HfSnS2Se2 (P3m1, #156), [11-20] axis strained uniaxially by -0.75% by rVV10 -> cell volume per atom 25.0 Å3/atom
Mg2LuLaFe2 (Pnma, #62) by PBE -> maximum local spin moment 2.030 μB